Computed values

We ran ωB97M-V//ωB97X-D3(BJ) on the gas-phase silylation Cu(iPr-amd) + SiH2Cl2 → Cu(SiHCl2) + HiPr-amd (HiPr-amd: N,N'-diisopropylacetamidine, iPr-amd: N,N'-diisopropylacetamidinate) and found that its transmission coefficient κ (Eckart tunneling, highest TS, 100 °C) is 1, its transmission coefficient κ (Eckart tunneling, highest TS, 200 °C) is 1, its transmission coefficient κ (Eckart tunneling, highest TS, 300 °C) is 1 and its transmission coefficient κ (Eckart tunneling, highest TS, 400 °C) is 1.

When Mg on the Ge site (Mg_{Ge}) in alpha-quartz GeO2 (No. 152) (energetically preferred configuration in each charge state) is calculated with DD-r2SCAN (remark: the supercell may bias an open shell's anisotropy; not checked against measurements), the lowest eigenvalue of the elastic dipole tensor in charge state -1, with the Fermi level at the VBM (positive for lattice expansion) is 0.2 eV, the second-largest principal value of the elastic dipole tensor P_ij at q = -1 with the Fermi level at the valence band edge (positive sign for expansion) is 0.4 eV and the maximum eigenvalue of the elastic dipole tensor P_ij for q = -1 and E_F = E_VBM (positive = expansive) is 5.2 eV.

When Nb migration by the vacancy mechanism in Ag (Fm-3m) (path: the lowest for long-range travel, on Ag's site, paired with a vacancy of Ag) is calculated with DFT (PBEsol) (remark: a rival form or path lies close; this method missed its lab check), the migration energy E_m at ΔV/V_0 = -1.5% (hydrostatic) is 1.118 eV, the migration energy E_m at ΔV/V_0 = +1.5% (hydrostatic) is 1.079 eV, the migration energy at -2% biaxial strain in the (111) plane for the most favorable orientation is 1.113 eV, the migration energy at +2% biaxial strain in the (111) plane for the most favorable orientation is 1.035 eV, the minimum hopping barrier among orientations at ε = -1% under uniaxial stress σ ∥ [100] is 1.066 eV and the minimum hopping barrier among orientations at ε = +1% under uniaxial stress σ ∥ [100] is 1.028 eV.

When lone Ni adatom on a suspended h-BN sheet, one layer thick, with a tetravacancy of one N and its three neighbours, its 6 edge atoms each saturated with one H is calculated with RPBE on r2SCAN+rVV10 geometries (remark: the same calculation in r2SCAN+rVV10 missed its lab check), the transition-state energy relative to the isolated atom, for passage through the sheet is -0.02 eV and the E_TS for penetration vs. adatom on the pristine sheet is 0.41 eV.

We ran rev-vdW-DF2 on SiH3N(CH3)2* → N(CH3)2* + SiH3* on Cl-precovered, Si-terminated NiSi2(111) (8.7 Cl/nm²) (in-plane cell area 1.15 nm²) (remark: the surface itself rearranges) and found that its nitrogen-silicon distance in the activated complex (bond being broken) is 2.14 Å, its magnitude of the TS imaginary frequency with the slab atoms held fixed is 202 cm-1, its net Bader charge of the adsorbate at the transition state is -0.13 e and its zero-point vibrational energy correction to the forward reaction barrier is 0.06 eV.

When a Si dangling bond with three N back-bonds and added NH2 near the Si3N4 interface on the polar faces of Al0.25Ga0.75N (1.0 Å into amorphous Si3N4 from interface 2 (N face, (000-1), of Al0.25Ga0.75N)) is calculated with HISS (remark: one site in one model; the site was built around H, so may be tight; a lower structure may be missing; not checked against measurements), the ΔE of passivation with N2 and H2 molecular references at E_F = E_midgap(Al0.25Ga0.75N), negative = exothermic is -1.79 eV and the passivation ΔE (exothermic negative) for reaction with NH3 giving off 1/2 H2, Fermi level at gap center of Al0.25Ga0.75N is -0.57 eV.

We ran optB86b-vdW on r2SCAN geometries on Pd_{i} migration in NTa (No. 189) (remark: not checked against measurements; may not be converged with the cell's size) and found that its formation energy of the highest transition state for Pd migration, referenced to bulk Pd is 10.49 eV.

When an O atom (bonded to 2 Si at 1.68 Å with an angle of 145°; 3.7 Å from the defect's centre; 2.7 Å into the amorphous Si4O5N2 from the other interface) at interstitial H (charge +1; 4.9 Å into the amorphous Si4O5N2 from the interface) in a stack of Si4O5N2 film on the Si(001) substrate is calculated with r2SCAN ΔSCF on HSE06 geometries (remark: atoms' shifts narrowly missed their lab check; one small model of the interface), the O 1s binding energy shift relative to the average inside the defect-free amorphous Si4O5N2 is 0.63 eV.

When the Au interstitial (Au_{i}) in Al7N8Sc (No. 8) (ordered structure, atoms exchanged with the bulk elements) is calculated with rev-vdW-DF2 with HSE06 band edges (remark: a lower state may be missing; not checked against measurements), the ΔH_f (E_F = E_VBM + E_g/2) is 5.89 eV and the stable charge state q at midgap E_F is 1 e.

We ran r2SCAN+rVV10//rev-vdW-DF2 on adsorbed SiI4 on the silicon-terminated (210) surface of HfSi (indexed with b < c < a) (remark: the same calculation in rev-vdW-DF2 missed its lab check; an adsorbate has partly split; a pose with a barely broken bond is lower; some starts fell apart, so it may be short-lived) and found that its adsorption energy, with more negative values meaning stronger binding is -3.29 eV and its reaction energy to form it from the gases HI, SiH4 and H2 is -6.05 eV.

We ran rev-vdW-DF2 on Al(CH3)3Cl adsorbed on θ-CuAl2(101) (Al/Cu-terminated) and found that its total net Bader charge summed over the adsorbate atoms is -0.84 e, its adsorption-induced work function shift Δφ for a surface area of 1.41 nm² per adsorbate is 0.20 eV and its wavenumber of the stiffest harmonic adsorbate mode is 3017 cm-1.

When the band of the Si-H stretch of SiH bonded to three Si (4 modes per cell) at the reacting site after the step Si-H* + Ru(EtCp)(dmpd) → Si-Ru(EtCp)* + Hdmpd (dmpd = 2,4-dimethylpentadienyl) on Si(100)-(2×1), with one H on each dimer atom (1.2 nm² cell) is calculated with DFT (PBEsol) (remark: not checked against measurements; the product may have lower forms; rough, from few k-points), the IR band intensity per simulation cell (sum over both field directions parallel to the surface) is 110 km/mol.

We ran BEEF-vdW on rescaled rev-vdW-DF2 geometries on atomic Si on the W(100) surface (1.2 Si atoms/nm², most stable site) (remark: the same calculation in rev-vdW-DF2 missed its lab check on pure metals) and found that its adsorption energy of Si referenced to solid Si, negative if exothermic is -2.13 eV.

We ran PBE0-D3(BJ)//ωB97X-D3(BJ) on the gas-phase dissociative ionization e⁻ + ZrCl3(hfac) → ZrCl2(hfac) + Cl⁺ + 2 e⁻ (hfac: hexafluoroacetylacetonato) (remark: not checked against measurements) and found that its thermodynamic energy threshold E_thr at 0 K is 16.52 eV.

We ran ωB97M-V//r2SCAN+rVV10 on the reaction Ga(SCH3)2* + F* + CH3SH(g) → Ga(SCH3)3* + HF(g) at a top Ga atom (originally bonded to 5 F) on five-coordinate site of GaF3(01-12) (surface area of 2.01 nm² per cell) (remark: not checked against measurements; a state may be metastable) and found that its reaction energy for uptake of the ligand is 0.79 eV.

We ran HSE06 ΔSCF on r2SCAN+rVV10 geometries on a C atom (in C2H3O2; bonded to 3 H and C) of reacted acetic acid (split into C2H3O2 (on Al) and H (on O)) on pristine surface of amorphous Al2O3 (θ = 0.90 nm⁻²) (remark: one small patch, and a learned potential made the glass; other products may be lower) and found that its E_B(C 1s) (adsorbate-free surface E_vac = 0, calibrated to one experimental line) is 291.09 eV.